YAlO3 [Imma]
functional: GGA-PBEsol
formation energy: -3.39 eV/atom
lab value: YAlO3 (perovskite, Pnma): formation enthalpy -1813.4 kJ/mol (298 K)